compound	space group	functional	mean bond length between the Lu site and its 9 nearest neighbours [Å]
monoclinic LuAs2P	Pm	r2SCAN	2.964